First-principles data

Crystal, Space group, Functional, Result, measured
YRh₅InAs₂, "P4/mmm, #123", r²SCAN, hyperbolic window width 0.00 eV; average imaginary part of the interband relative permittivity (800–2500 nm) 42, -
CsLiReCl₆, "P312, #149", r²SCAN+rVV10, ΔE_hull 45 meV atom⁻¹; cohesive energy per atom 3.57 eV per atom; crystallographic density Dx 3.30 g/cm3; formation energy E_f calculated with spin–orbit coupling (SOC) -1.528 eV per atom, -
C₃HO₆Tb, "Pnma, #62", r²SCAN+rVV10, avg. Bader vol. (Tb) 13.3 Å3; avg. Bader vol. (H) 3.8 Å3; avg. Bader vol. (C) 5.3 Å3; avg. Bader vol. (O) 14.5 Å3, -
Sr₂CaCu₄O₈, "Cmmm, #65", r²SCAN, color coordinate L* 60; redness (a*) 7; colour coordinate b* -4; chroma (C*ab) 9, -
CuV4O11, Cm, r²SCAN, "electron DOS mass mde 4.1 mₑ; conduction band effective density of states Nc at 300 K 2.1e+20 cm⁻³; energy separation to the next conduction band of the same spin 0.03 eV; separation between the spin-up and spin-down conduction band minima 0.11 eV; hole effective mass mp* 8.7 mₑ; m*_DOS,h 6.4 mₑ", -
Y₄PTeS₂, "P2/m, #10", r²SCAN, calculated Eg^SOC 0.00 eV, -
NaFe(PO₄)F, "C2/c, #15", r²SCAN+U, formation energy per atom -2.44 eV per atom, -
C₁₂H₆KN₄O₂S, "P2₁/m, #11", r²SCAN+rVV10, avg. Bader vol. (K) 20.5 Å3; avg. Bader vol. (C) 9.2 Å3; avg. Bader vol. (O) 18.9 Å3; avg. Bader vol. (N) 16.5 Å3; avg. Bader vol. (H) 6.9 Å3; avg. Bader vol. (S) 4.8 Å3, -
chalcopyrite In₀.₅Ga₀.₅P, "I-42d, #122", GW (G0W0@r²SCAN), calculated minimum vertical gap between the valence and conduction bands 2.01 eV; quasiparticle renormalization factor Z at the VBM 0.77; quasiparticle renormalization factor Z at the CBM 0.78; calculated Eg^SOC 1.99 eV; calculated lowest direct energy gap with spin–orbit effects 1.99 eV, "In0.5Ga0.5P (alloy, F-43m): band gap 1.9 eV (298 K, direct, random alloy (disordered Ga/In)); In0.5Ga0.5P (phase not stated): band gap 1.83 eV (p-type)"
YRu2AlC, Cmcm, r²SCAN, color coordinate L* 76; redness (a*) 2; colour coordinate b* 1; chroma (C*ab) 3, -
Sr2MnGaO5, Fmmm, r²SCAN+U, "electron DOS mass mde 1.6 mₑ; conduction band effective density of states Nc at 300 K 4.9e+19 cm⁻³; energy separation to the next conduction band of the same spin 1.95 eV; hole effective mass mp* 2.0 mₑ; m*_DOS,h 3.5 mₑ; VB effective density of states at 300 K 1.6e+20 cm⁻³", -
Os(NH3)4(NO)Cl3, I4mm, HSE06, calculated minimum vertical gap between the valence and conduction bands 3.91 eV; calculated Eg^SOC 3.77 eV; calculated lowest direct energy gap with spin–orbit effects 3.77 eV, -